Simulation summary

## Ca2LaIr (space group Pnma), (110) surface, 8.9 Å film
HSE results
calculated band gap: 0.00 eV

## VMnCoSi (space group F-43m), (110)-oriented surface, film 4.0 angstroms in thickness
PBEsol+DMFT results
calculated band gap: 0.00 eV

## HfTa4Nb5 (space group P4/mmm), (101)-oriented surface, film 12.9 angstroms in thickness
r²SCAN results
calculated band gap: 0.00 eV

## Nb2VGa3F18 (space group P-1)
GW (G0W0@r2SCAN) results
calculated band gap: 2.79 eV

## γ′-Ni3Al (space group Pm-3m), (311)-oriented surface, film 6.4 angstroms in thickness
HSE results
calculated band gap: 0.00 eV
lab value: bulk Ni3Al (Cu3Au type, Pm-3m): band gap = 0 eV (a metal, no gap)

## LaNi2Zn5 (space group Immm), (010)-oriented surface, film 7.2 angstroms in thickness
HSE results
calculated band gap: 0.00 eV

## Sr3PdCu, (010) film, about 8 Å thick (on the ordered crystal's own axes), with Ca for the outermost Sr
HSE results
calculated band gap: 0.00 eV

## Y3GaO (space group Cmcm)
HSEsol+SOC results
calculated band gap: 0.00 eV

## Pd2NiAu (space group R-3m), (10-10)-oriented surface, film 7.9 angstroms in thickness
HISS results
calculated band gap: 0.00 eV

## Ba2Pd6AlSb (space group R-3m), (11-20)-oriented surface, film 13.7 angstroms in thickness
optB88-vdW results
calculated band gap: 0.00 eV

## Sc4RhGa3 (space group P4/mmm), (110)-oriented surface, film 11.6 angstroms in thickness
HSE results
calculated band gap: 0.00 eV

## BaSO4 (space group Pnma), (100) surface, 8.8 Å film
vdW-DF3-opt1 results
calculated band gap: 4.69 eV